First-principles data

Q: What does MS1 give for a neutral Te vacancy (site 1 of 3) in W3MoS5Te3 (space group P3m1) (36-atom cell) (remark: doubtful)?
A: The total magnetization of the cell is 0.107 Bohr magnetons and the largest on-site spin moment is 0.034 Bohr magnetons.

Task: estimate the DFT (r2SCAN) result for the Cu_{Zn} defect in ZnSiN2 (space group I-42d) (sublattice concentration 1/10).
Answer: total magnetization of the cell 1 Bohr magnetons and largest on-site spin moment 0.546 Bohr magnetons

Task: estimate the rVV10 result for the Ge_{Ga} defect in CrGaSe3 (space group P-1) (sublattice concentration 1/6).
Answer: total magnetization of the cell 17 Bohr magnetons and largest on-site spin moment 2.921 Bohr magnetons

Task: estimate the r2SCAN+rVV10 result for the Fe_{Cd} defect in CdGeP2 chalcopyrite (sublattice concentration 1/8).
Answer: total magnetization of the cell 4 Bohr magnetons and largest on-site spin moment 3.253 Bohr magnetons